When the (110) surface of RbAgC2 (space group P4/mmm) (15.8 Å film) is calculated with r²SCAN+rVV10, the computed energy band gap is 2.6 eV.

We ran GGA-PBEsol on Zn at the Ni position (ZnNi) (site 1 of 6) in AlCu₇Ni₆ (space group Amm2, No. 38) (dopant: Zn, 8.33%) and found that its average DOS within approximately ±0.4 eV of the Fermi level is 0.875 states/eV per atom, its spin polarization ratio near the Fermi energy is -1.66 %, its net spin magnetic moment per cell is 0.195 Bohr magnetons and its largest local spin magnetic moment μ_spin is 0.048 Bohr magnetons.

When the (112̄0) Cd₃Mg₂STe₄ surface (space group R3m, No. 160) (t_film = 4.5 Å) is calculated with HSE, the computed energy band gap is 3.2 eV.

When the (001) O₄RhTa surface (space group P2/c, No. 13) (t_film = 5.1 Å) is calculated with r²SCAN, the surface energy γ is 1.7 J m-2.

When the (11-20) surface of Mg2LaZn2Sn2 (space group R-3m) (11.7 Å film) is calculated with optPBE-vdW, the E_vac − EF is 3.9 eV.

When CoGe₂Sr (space group R3̄m, No. 166) is calculated with PET-OMat-S (machine-learned potential), the volume is 20 Å³/atom.

We ran SOGGA11 on As₂AuCs₅ (space group R3̄m, No. 166) and found that its E_form is -0.1 eV atom⁻¹.

We ran DFT-LDA on Se at the O position (SeO) in ferroelectric lithium niobate (space group R3c, No. 161) (1/24 substitution) (remark: doubtful: it includes the strain energy of another functional's geometry) and found that its energy of substitution is 5.9 eV.